Computed values

We ran HSE06 on r²SCAN geometries on an O atom (neighbours Ga at 1.87 Å (which has 4 O), Ga at 1.88 Å (3 O), In at 2.12 Å (5 O); 3.14 Å from the defect) at an O vacancy holding one H (charge 0; as H on metal; the missing O was bonded to 1 Ga and 2 Zn; nearest metals Ga at 1.8 Å, Zn at 1.9 Å, Zn at 2.1 Å, Zn at 2.8 Å and Zn at 3.8 Å) in a-InGaZnO4 (low density, 5.24 g/cc) (remark: a learned potential made the glass; it may ionize in a larger cell; this form is never the stable one in HSE06) and found that its s-projected atomic spin population (PAW sphere) is 0.005 electrons and its α minus β p-electron population in the atom's PAW sphere is 0.022 electrons.